DFT results

Q: What does HSE06 on r²SCAN geometries give for a Zn atom (bonded to 4 O; to 5 O without the defect; 2.18 Å from the defect) at an O vacancy with one H 3.1 Å away (charge -1; as H on metal; the missing O was bonded to 1 In, 1 Ga and 2 Zn; the metals nearest to the vacant site are In at 1.7 Å, In at 2.1 Å, Zn at 2.2 Å, Ga at 2.7 Å and Zn at 3.2 Å) in amorphous In-Ga-Zn oxide (In:Ga:Zn = 1:1:2) (remark: such values missed their lab check; a learned potential made the glass; metals trap two of the electrons, and in HSE06 such forms are almost never as stable as charge +1; includes a lasting rearrangement of the glass)?
A: The quadrupole coupling C_Q of ⁶⁷Zn is 42.7 MHz.

Q: What does r²SCAN give for a Zn atom (bonded to 5 O; 3.70 Å from the defect) at an O vacancy with one H 2.6 Å away (charge +1; as H on metal; the missing O was bonded to 1 In and 3 Zn; the metals nearest to the vacant site are Zn at 2.4 Å, Zn at 2.6 Å, Zn at 2.7 Å, In at 2.9 Å and Zn at 3.1 Å) in non-crystalline In-Zn oxide of metal composition In:Zn = 1:5 (remark: such values missed their lab check; a learned potential made the glass; includes a lasting rearrangement of the glass)?
A: The quadrupole coupling C_Q of ⁶⁷Zn is -21.4 MHz and the field-gradient asymmetry η is 0.46.

Task: estimate the HSE06 on r²SCAN geometries result for a Zn atom (bonded to 3 O at 1.88 to 2.00 Å) in non-crystalline Ga-Zn oxide of metal composition Ga:Zn = 5:1 (undefected host, quenched structure no. 6) (remark: such values missed their lab check; a learned potential made the glass).
Answer: quadrupole coupling C_Q of ⁶⁷Zn 37.5 MHz

Q: What does HSE06 on r²SCAN geometries give for a Zn atom (bonded to 4 O at 1.92 to 2.05 Å) (the lower in coupling of 2 such) in non-crystalline In–Ga–Zn oxide with [In]:[Ga]:[Zn] = 1:1:4 (undefected host, quenched structure no. 5) (remark: such values missed their lab check; a learned potential made the glass)?
A: The quadrupole coupling C_Q of ⁶⁷Zn is -17.2 MHz.

Task: estimate the HSE06 on r²SCAN geometries result for a Zn atom (bonded to 4 O; 3.73 Å from the defect) at an O vacancy with one H 3.9 Å away (charge -1; as H on metal; the missing O was bonded to 2 Ga and 1 Zn; the metals nearest to the vacant site are Zn at 1.2 Å, Ga at 1.8 Å, Ga at 2.2 Å, Zn at 3.1 Å and Zn at 3.6 Å) in non-crystalline In–Ga–Zn oxide with [In]:[Ga]:[Zn] = 1:3:2 (remark: such values missed their lab check; a learned potential made the glass; metals trap two of the electrons, and in HSE06 such forms are almost never as stable as charge +1; includes a lasting rearrangement of the glass; the sign means little, as η is near 1).
Answer: quadrupole coupling C_Q of ⁶⁷Zn -23.5 MHz

Task: estimate the LAK on r²SCAN geometries result for a Zn atom (neighbours O at 1.93, 2.03 and 2.32 Å; H at 1.62 Å; nearest metal Zn at 2.79 Å; 1.62 Å from the defect) at interstitial H (charge -1; as H on metal; nearest metals Zn at 1.6 Å, Zn at 1.8 Å, Ga at 2.5 Å, Zn at 3.1 Å and Zn at 3.3 Å) in non-crystalline In–Ga–Zn oxide with [In]:[Ga]:[Zn] = 1:3:6 (remark: such values missed their lab check; a learned potential made the glass; usually not the lowest form at this charge).
Answer: quadrupole coupling C_Q of ⁶⁷Zn 32.1 MHz and field-gradient asymmetry η 0.67

Q: What does HSE06 on r²SCAN geometries give for a Zn atom (bonded to 4 O; 3.54 Å from the defect) at interstitial H (charge -1; as a hydroxyl; nearest metals Zn at 2.3 Å, Zn at 2.4 Å, Zn at 2.6 Å, Zn at 2.7 Å and Ga at 3.0 Å) in non-crystalline Ga-Zn oxide of metal composition Ga:Zn = 1:2 (remark: such values missed their lab check; a learned potential made the glass; metals trap two of the electrons, and in HSE06 such forms are almost never as stable as charge +1; includes a lasting rearrangement of the glass)?
A: The quadrupole coupling C_Q of ⁶⁷Zn is 23.5 MHz.

Task: estimate the r²SCAN result for a Zn atom (bonded to 4 O at 1.89 to 2.00 Å) in non-crystalline In–Ga–Zn oxide with [In]:[Ga]:[Zn] = 2:1:3 (undefected host, quenched structure no. 5) (remark: such values missed their lab check; a learned potential made the glass).
Answer: quadrupole coupling C_Q of ⁶⁷Zn -19.2 MHz and field-gradient asymmetry η 0.67

Q: What does HSE06 on r²SCAN geometries give for a Zn atom (bonded to 4 O; 3.41 Å from the defect) at an O vacancy (charge 0; the missing O was bonded to 1 In and 2 Zn; nearest metals Zn at 1.6 Å, Zn at 1.6 Å, In at 1.9 Å, Zn at 3.3 Å and Zn at 3.4 Å) in non-crystalline In-Zn oxide of metal composition In:Zn = 1:2 (remark: such values missed their lab check; a learned potential made the glass)?
A: The quadrupole coupling C_Q of ⁶⁷Zn is -27.9 MHz.

Task: estimate the HSE06 on r²SCAN geometries result for a Zn atom (bonded to 4 O; 3.65 Å from the defect) (the higher in coupling of 2 such) at interstitial H (charge +1; as a hydroxyl; nearest metals Ga at 2.4 Å, Zn at 2.4 Å, Ga at 3.0 Å, Zn at 3.1 Å and Zn at 3.5 Å) in amorphous Ga-Zn oxide (Ga:Zn = 1:1) (remark: such values missed their lab check; a learned potential made the glass).
Answer: quadrupole coupling C_Q of ⁶⁷Zn 16.3 MHz

Q: What does LAK on r²SCAN geometries give for a Zn atom (bonded to 4 O; 3.98 Å from the defect) at an O vacancy (charge 0; the missing O was bonded to 4 Zn; nearest metals Zn at 1.3 Å, Zn at 1.7 Å, Zn at 1.8 Å, Zn at 2.9 Å and Zn at 3.5 Å) in non-crystalline Ga-Zn oxide of metal composition Ga:Zn = 1:5 (remark: such values missed their lab check; a learned potential made the glass)?
A: The quadrupole coupling C_Q of ⁶⁷Zn is 31.5 MHz.

Task: estimate the r²SCAN result for a Zn atom (bonded to 5 O at 1.97 to 2.21 Å) in amorphous InGaZnO4 (cooled at 3 K/ps) (defect-free, quenched sample 6) (remark: such values missed their lab check; a learned potential made the glass).
Answer: quadrupole coupling C_Q of ⁶⁷Zn 12.1 MHz and field-gradient asymmetry η 0.72

Q: What does r²SCAN give for a Zn atom (bonded to 4 O at 1.97 to 2.04 Å) in non-crystalline In–Ga–Zn oxide with [In]:[Ga]:[Zn] = 5:1:3 (undefected host, quenched structure no. 5) (remark: such values missed their lab check; a learned potential made the glass; the sign means little, as η is near 1)?
A: The quadrupole coupling C_Q of ⁶⁷Zn is 9.6 MHz and the field-gradient asymmetry η is 0.98.

Task: estimate the LAK on r²SCAN geometries result for a Zn atom (bonded to 4 O; 2.85 Å from the defect) at an O vacancy (charge +2; the missing O was bonded to 2 In and 2 Zn; nearest metals Zn at 2.4 Å, In at 2.5 Å, Zn at 2.7 Å, In at 2.8 Å and Zn at 2.9 Å) in non-crystalline In-Zn oxide of metal composition In:Zn = 1:1 (remark: such values missed their lab check; a learned potential made the glass).
Answer: quadrupole coupling C_Q of ⁶⁷Zn 21.1 MHz

Q: What does r²SCAN give for a Zn atom (bonded to 4 O; 2.74 Å from the defect) at interstitial H (charge -1; as H on metal; nearest metals Zn at 1.6 Å, Zn at 2.4 Å, Zn at 2.4 Å, Zn at 2.7 Å and Zn at 3.2 Å) in non-crystalline In-Zn oxide of metal composition In:Zn = 1:3 (remark: such values missed their lab check; a learned potential made the glass; usually not the lowest form at this charge; includes a lasting rearrangement of the glass)?
A: The quadrupole coupling C_Q of ⁶⁷Zn is 21.5 MHz and the field-gradient asymmetry η is 0.69.

Q: What does HSE06 on r²SCAN geometries give for a Zn atom (bonded to 5 O at 1.96 to 2.34 Å) in amorphous In-Ga-Zn oxide (In:Ga:Zn = 4:1:1) (defect-free, quenched sample 6) (remark: such values missed their lab check; a learned potential made the glass)?
A: The quadrupole coupling C_Q of ⁶⁷Zn is -16.1 MHz.

Task: estimate the r²SCAN result for a Zn atom (bonded to 4 O at 1.96 to 2.05 Å) in non-crystalline In–Ga–Zn oxide with [In]:[Ga]:[Zn] = 5:1:6 (undefected host, quenched structure no. 7) (remark: such values missed their lab check; a learned potential made the glass).
Answer: quadrupole coupling C_Q of ⁶⁷Zn 23.1 MHz and field-gradient asymmetry η 0.37

Task: estimate the HSE06 on r²SCAN geometries result for a Zn atom (bonded to 4 O; 3.13 Å from the defect) at an O vacancy holding one H (charge +1; as H on metal; the missing O was bonded to 3 In and 1 Zn; nearest metals In at 2.0 Å, Zn at 2.2 Å, In at 2.2 Å, In at 2.7 Å and Zn at 3.3 Å) in amorphous In-Zn oxide (In:Zn = 2:1) (remark: such values missed their lab check; a learned potential made the glass).
Answer: quadrupole coupling C_Q of ⁶⁷Zn 25.8 MHz

Task: estimate the LAK on r²SCAN geometries result for a Zn atom (with a share of the trapped electrons; neighbours O at 1.94, 1.96 and 2.25 Å; nearest metal Zn at 2.42 Å; 1.64 Å from the defect) at an O vacancy (charge 0; the missing O was bonded to 2 Ga and 2 Zn; nearest metals Zn at 1.6 Å, Zn at 1.6 Å, Ga at 1.9 Å, Ga at 2.5 Å and Ga at 3.5 Å) in non-crystalline Ga-Zn oxide of metal composition Ga:Zn = 2:1 (remark: such values missed their lab check; a learned potential made the glass).
Answer: quadrupole coupling C_Q of ⁶⁷Zn 26.5 MHz and field-gradient asymmetry η 0.22

Task: estimate the LAK on r²SCAN geometries result for a Zn atom (bonded to 4 O; 2.50 Å from the defect) at interstitial H (charge +1; as a hydroxyl; nearest metals Zn at 2.5 Å, Zn at 2.5 Å, Ga at 2.5 Å, In at 2.7 Å and In at 3.2 Å) in non-crystalline In–Ga–Zn oxide with [In]:[Ga]:[Zn] = 2:1:2 (remark: such values missed their lab check; a learned potential made the glass).
Answer: quadrupole coupling C_Q of ⁶⁷Zn 19.3 MHz

Q: What does HSE06 on r²SCAN geometries give for a Zn atom (bonded to 5 O; 3.54 Å from the defect) at an O vacancy holding one H (charge +1; as H on metal; the missing O was bonded to 1 In and 2 Ga; nearest metals Ga at 1.7 Å, In at 2.7 Å, Ga at 2.9 Å, Ga at 3.0 Å and Zn at 3.1 Å) in non-crystalline In–Ga–Zn oxide with [In]:[Ga]:[Zn] = 1:2:1 (remark: such values missed their lab check; a learned potential made the glass)?
A: The quadrupole coupling C_Q of ⁶⁷Zn is 16.1 MHz.

Task: estimate the r²SCAN result for a Zn atom (bonded to 5 O; to 4 O without the defect; 3.37 Å from the defect) at an O vacancy holding two H (charge 0; as two H on metals; the missing O was bonded to 3 In and 1 Ga; nearest metals Ga at 1.8 Å, In at 2.3 Å, In at 2.4 Å, In at 2.5 Å and In at 3.6 Å) in non-crystalline In–Ga–Zn oxide with [In]:[Ga]:[Zn] = 10:1:1 (remark: such values missed their lab check; a learned potential made the glass; includes a lasting rearrangement of the glass).
Answer: quadrupole coupling C_Q of ⁶⁷Zn 12.6 MHz and field-gradient asymmetry η 0.87